first transition state in the aqueous cleavage of the Si-N bond of Si(NHSiH3)2F-NHSiH3 (a cluster model of silicon nitride) by HF with HCl, 3 further explicit waters, etchant at 1 mol/L, its parts already together, associative path; at this point: Si-F forms by ωB97M-V/SMD//B3LYP-D4 => Si-N Wiberg bond order (bond to the leaving group) 0.56, intrinsic atomic orbital charge on the central Si 1.87 e, intrinsic atomic orbital charge on the leaving N -0.96 e, Si-F Wiberg bond order (forming bond) 0.05
sixth intermediate in the aqueous cleavage of the Si-N bond of Si(NH2)3-NH2 (a cluster model of silicon nitride) by HF with H3O⁺, 3 further explicit waters, etchant at 1 mol/L, its parts already together, associative path; at this point: adduct by ωB97M-V/SMD//B3LYP-D4 => Si-N Wiberg bond order (bond to the leaving group) 0.46, intrinsic atomic orbital charge on the central Si 1.79 e, intrinsic atomic orbital charge on the leaving N -0.75 e
the third transition state in the aqueous cleavage of the Si-N bond of SiF3-NHSiH3 (a cluster model of silicon nitride) by H2PO4⁻, 3 further explicit waters, etchant at 1 mol/L, associative path; at this point: Si-O forms and H transfer by ωB97M-V/SMD//B3LYP-D4 => Si-N Wiberg bond order (bond to the leaving group) 0.47, intrinsic atomic orbital charge on the central Si 2.00 e, intrinsic atomic orbital charge on the leaving N -0.94 e, Si-O Wiberg bond order (forming bond) 0.05
first transition state in the aqueous cleavage of the Si-N bond of Si(NH2)3-NHSi(NH2)3 (a cluster model of silicon nitride) by water, 3 further explicit waters, in pure water, associative path; at this point: Si-O forms by ωB97M-V/SMD//B3LYP-D4 => Si-N Wiberg bond order (bond to the leaving group) 0.80, intrinsic atomic orbital charge on the central Si 1.73 e, intrinsic atomic orbital charge on the leaving N -1.19 e, Si-O Wiberg bond order (forming bond) 0.18
first transition state in the aqueous cleavage of the Si-N bond of Si(OPO(OH)2)(OH)2-NHSiH3 (a cluster model of nitride in phosphoric acid) by HF, 3 further explicit waters, etchant at 1 mol/L, associative path; at this point: Si-F forms by ωB97M-V/SMD//B3LYP-D4 => Si-N Wiberg bond order (bond to the leaving group) 0.55, intrinsic atomic orbital charge on the central Si 1.90 e, intrinsic atomic orbital charge on the leaving N -0.96 e, Si-F Wiberg bond order (forming bond) 0.15
fourth transition state in the aqueous cleavage of the Si-N bond of Si(NH2)3-NHSiF3 (a cluster model of silicon nitride) by acid hydrolysis with H3O⁺, 3 further explicit waters, etchant at 1 mol/L, associative path; at this point: 3 H transfers by ωB97M-V/SMD//B3LYP-D4 => Si-N Wiberg bond order (bond to the leaving group) 0.60, intrinsic atomic orbital charge on the central Si 1.73 e, intrinsic atomic orbital charge on the leaving N -1.21 e
second intermediate in the aqueous cleavage of the Si-N bond of Si(NHSiH3)2F-NHSiH3 (a cluster model of silicon nitride) by H2O2 (keeping its O-O bond), 3 further explicit waters, etchant at 1 mol/L, associative path; at this point: adduct by ωB97M-V/SMD//B3LYP-D4 => Si-N Wiberg bond order (bond to the leaving group) 0.78, intrinsic atomic orbital charge on the central Si 1.78 e, intrinsic atomic orbital charge on the leaving N -1.17 e, Si-O Wiberg bond order (new bond) 0.53
transition state in the aqueous cleavage of the Si-N bond of Si(OH)-NH at a corner of the cage Si4(NH)6, whose other corners bear H (a cluster model of silicon nitride) by HF with H3O⁺, 3 further explicit waters, etchant at 1 mol/L, its parts already together, direct path with no adduct; at this point: Si-F forms and Si-N breaks by ωB97M-V/SMD//B3LYP-D4 => Si-N Wiberg bond order (bond to the leaving group) 0.53, intrinsic atomic orbital charge on the central Si 1.80 e, intrinsic atomic orbital charge on the leaving N -0.95 e, Si-F Wiberg bond order (forming bond) 0.12
fourth transition state in the aqueous cleavage of the Si-N bond of Si(NH2)2(OH)-NHSiH3 (a cluster model of silicon nitride) by water (helped by H2SO4), 3 further explicit waters, etchant at 1 mol/L, its parts already together, associative path; at this point: H transfer by ωB97M-V/SMD//B3LYP-D4 => Si-N Wiberg bond order (bond to the leaving group) 0.47, intrinsic atomic orbital charge on the central Si 1.81 e, intrinsic atomic orbital charge on the leaving N -0.94 e
first intermediate in the aqueous cleavage of the Si-N bond of Si(OH)3-N(SiH3)2 (a cluster model of silicon nitride) by water, 3 further explicit waters, in pure water, associative path; at this point: adduct by ωB97M-V/SMD//B3LYP-D4 => Si-N Wiberg bond order (bond to the leaving group) 0.69, intrinsic atomic orbital charge on the central Si 1.82 e, intrinsic atomic orbital charge on the leaving N -1.32 e
first transition state in the aqueous cleavage of the Si-N bond of Si(OH)3-NHSiH3 (a cluster model of silicon nitride) by F⁻, 3 further explicit waters, etchant at 1 mol/L, associative path; at this point: Si-F forms by ωB97M-V/SMD//B3LYP-D4 => Si-N Wiberg bond order (bond to the leaving group) 0.72, intrinsic atomic orbital charge on the central Si 1.86 e, intrinsic atomic orbital charge on the leaving N -1.18 e, Si-F Wiberg bond order (forming bond) 0.21
the third transition state in the aqueous cleavage of the Si-N bond of Si(NH2)2F-NHSiH3 (a cluster model of silicon nitride) by HF2⁻, 4 further explicit waters, etchant at 1 mol/L, associative path; at this point: Si-F forms by ωB97M-V/SMD//B3LYP-D4 => Si-N Wiberg bond order (bond to the leaving group) 0.69, intrinsic atomic orbital charge on the central Si 1.83 e, intrinsic atomic orbital charge on the leaving N -1.20 e, Si-F Wiberg bond order (forming bond) 0.18
third intermediate in the aqueous cleavage of the Si-N bond of Si(NH2)2F-NHSiH3 (a cluster model of silicon nitride) by H3PO4, 3 further explicit waters, etchant at 1 mol/L, associative path; at this point: adduct by ωB97M-V/SMD//B3LYP-D4 => Si-N Wiberg bond order (bond to the leaving group) 0.69, intrinsic atomic orbital charge on the central Si 1.81 e, intrinsic atomic orbital charge on the leaving N -1.20 e
third transition state in the aqueous cleavage of the Si-N bond of Si(NH2)2F-NHSiH3 (a cluster model of silicon nitride) by NH2OH (by its O), 3 further explicit waters, etchant at 1 mol/L, associative path; at this point: H transfer by ωB97M-V/SMD//B3LYP-D4 => Si-N Wiberg bond order (bond to the leaving group) 0.71, intrinsic atomic orbital charge on the central Si 1.80 e, intrinsic atomic orbital charge on the leaving N -1.17 e
first intermediate in the wet etching of silicon nitride by NH2O⁻(aq), modeled as Si-N bond breaking in the Si(OH)3-NH2 cluster, 3 further explicit waters, etchant at 1 mol/L, associative path; at this point: adduct by ωB97M-V/SMD//B3LYP-D4 => Si-N Wiberg bond order (bond to the leaving group) 0.70, intrinsic atomic orbital charge on the central Si 1.82 e, intrinsic atomic orbital charge on the leaving N -1.01 e
the third intermediate in the aqueous cleavage of the Si-N bond of Si(OH)3-NH2 (a cluster model of silicon nitride) by F⁻, 4 further explicit waters, etchant at 1 mol/L, associative path; at this point: adduct by ωB97M-V/SMD//B3LYP-D4 => Si-N Wiberg bond order (bond to the leaving group) 0.38, intrinsic atomic orbital charge on the central Si 1.86 e, intrinsic atomic orbital charge on the leaving N -0.76 e, Si-F Wiberg bond order (new bond) 0.49